{"compound": "Al5P2As3", "space_group": "Cm", "method": "LDA", "directionally averaged hole effective mass (harmonic mean) [mₑ]": 0.285}
{"compound": "monoclinic Mo₄SSe₇", "space_group": "Pm", "method": "rVV10", "directionally averaged hole effective mass (harmonic mean) [mₑ]": 0.906}
{"compound": "orthorhombic TiSi₂O₆", "space_group": "C222", "system": "+0.75% biaxial strain in the (001) plane", "method": "r2SCAN", "directionally averaged hole effective mass (harmonic mean) [mₑ]": 2.148, "strain energy [meV/atom]": 0.493, "average in-plane normal stress (+ tensile, − compressive) [GPa]": 0.843}
{"compound": "orthorhombic Si₂CN₄", "space_group": "Aea2", "system": "+1.2% biaxial strain in the (001) plane", "method": "PBE+D3(BJ)", "remark": "doubtful", "directionally averaged hole effective mass (harmonic mean) [mₑ]": 2.671}
{"compound": "orthorhombic PTaF₈", "space_group": "Cmmm", "system": "at 1.5 GPa", "method": "PBE+D3(BJ)", "directionally averaged hole effective mass (harmonic mean) [mₑ]": 1.679}
{"compound": "monoclinic bismuth monobromide", "space_group": "C2/m", "method": "LDA", "directionally averaged hole effective mass (harmonic mean) [mₑ]": 0.350}
{"compound": "tetragonal silica", "space_group": "I4/mmm", "system": "at 3 GPa", "method": "PBE+D3", "remark": "doubtful", "directionally averaged hole effective mass (harmonic mean) [mₑ]": 1.995}
{"compound": "rhombohedral FeF3", "space_group": "R-3c", "method": "PBEsol", "remark": "doubtful", "directionally averaged hole effective mass (harmonic mean) [mₑ]": 1.320}
{"compound": "rhombohedral Zn₅SSe₄", "space_group": "R3m", "system": "-0.5% biaxial strain in the (0001) plane", "method": "PBE+D3(BJ)", "directionally averaged hole effective mass (harmonic mean) [mₑ]": 0.271}
{"compound": "monoclinic LuScSi₂O₇", "space_group": "C2", "system": "at 8 GPa", "method": "TPSS", "directionally averaged hole effective mass (harmonic mean) [mₑ]": 2.369}
{"compound": "AgNO2", "space_group": "Imm2", "system": "-1.2% uniaxial strain along [100]", "method": "rev-vdW-DF2", "directionally averaged hole effective mass (harmonic mean) [mₑ]": 1.591, "strain energy [meV/atom]": 0.237, "σ_uniaxial (tensile > 0) [GPa]": -0.223}
{"compound": "YScTa2O8", "space_group": "P2", "system": "+1.6% biaxial strain in the (001) plane, other dimensions held", "method": "PBEsol", "remark": "doubtful", "directionally averaged hole effective mass (harmonic mean) [mₑ]": 2.422}
{"compound": "Zn6SSe5", "space_group": "Cm", "method": "optB88-vdW", "directionally averaged hole effective mass (harmonic mean) [mₑ]": 0.245}
{"compound": "MgZnO2", "space_group": "R3m", "system": "at 6 GPa", "method": "PBE", "directionally averaged hole effective mass (harmonic mean) [mₑ]": 0.776}
{"compound": "orthorhombic Hf₃ZrO₈", "space_group": "Pmm2", "system": "+1% uniaxial strain along [001]", "method": "PBEsol", "remark": "doubtful", "directionally averaged hole effective mass (harmonic mean) [mₑ]": 1.201}
{"compound": "orthorhombic GaAlAs₂", "space_group": "Pmc2₁", "method": "LDA", "directionally averaged hole effective mass (harmonic mean) [mₑ]": 0.168}
{"compound": "monoclinic Au₂PbS₃", "space_group": "Cc", "system": "+0.5% uniaxial strain along [010]", "method": "PBE+D3", "directionally averaged hole effective mass (harmonic mean) [mₑ]": 0.386}
{"compound": "Ge3SiO8", "space_group": "C2/m", "system": "-1.6% uniaxial strain along [001]", "method": "rev-vdW-DF2", "directionally averaged hole effective mass (harmonic mean) [mₑ]": 1.353}
{"compound": "trigonal W₄S₃Se₅", "space_group": "P3m1", "system": "+1.5% uniaxial strain along [0001]", "method": "LDA", "directionally averaged hole effective mass (harmonic mean) [mₑ]": 0.743}
{"compound": "MgTa2O6", "space_group": "P42/mnm", "system": "+1.6% uniaxial strain along [001]", "method": "GLLB-SC", "remark": "doubtful", "directionally averaged hole effective mass (harmonic mean) [mₑ]": 1.795}
{"compound": "rhombohedral Na₂TaNbO₆", "space_group": "R3", "method": "r2SCAN", "remark": "doubtful", "directionally averaged hole effective mass (harmonic mean) [mₑ]": 2.592}
{"compound": "cubic BaSrZrGeO₆", "space_group": "F-43m", "system": "on the lattice of BaSrZrSnO6", "method": "r2SCAN", "remark": "doubtful", "directionally averaged hole effective mass (harmonic mean) [mₑ]": 1.282}
{"compound": "tetragonal silver perrhenate", "space_group": "I4₁/a", "system": "+2.4% biaxial strain in the (100) plane", "method": "WC", "remark": "doubtful", "directionally averaged hole effective mass (harmonic mean) [mₑ]": 2.132}
{"compound": "orthorhombic Na₃AgS₂", "space_group": "Ibam", "system": "+1% biaxial strain in the (001) plane, other dimensions held", "method": "RPBE", "remark": "doubtful", "directionally averaged hole effective mass (harmonic mean) [mₑ]": 1.504}